Compound & Space group & System & Theory & Remark & Harmonic mean of the directional hole effective masses [m_0] \\
\hline
rhombohedral Sc$_3$Ga$_3$WO$_{12}$ & R3, rhombohedral & - & GGA-PBEsol & doubtful & 2.707 \\
hexagonal LaF$_3$ & P6$_3$/mmc, hexagonal & - & WC & - & 1.276 \\
monoclinic C$_6$H$_6$IN & P2$_1$/m, monoclinic & - & r2SCAN+D3(BJ) & - & 3.563 \\
Sc3GaAl2N6 & Cm & -1.6% uniaxial strain along [001] & BLYP & - & 0.622 \\
C4H6 & C2/m & -1.5% biaxial strain in the (001) plane & HSE06+D3(BJ) & doubtful & 1.211 \\
orthorhombic Ga$_3$B$_2$As$_5$ & Imm2, orthorhombic & - & GGA-PBEsol & - & 0.139 \\
C22H18B2 & P21/c & at 8 GPa & r2SCAN+D3(BJ) & doubtful & 1.996 \\
hexagonal HgO & - & - & PBEsol+D3 & doubtful & 1.806 \\